DFT results

| compound | case | theory | remark | stable charge across the gap of In0.5Ga0.5As [e] |
|---|---|---|---|---|
| unsaturated bond on a Ga atom bonded to three As atoms, close to the interface of Al2O3 on In0.5Ga0.5As(110) | 0.8 Å into the In0.5Ga0.5As from interface 2, the lower (110) face of In0.5Ga0.5As against Al2O3 | r2SCAN | one site in one model; shallow levels aren't counted | 1 |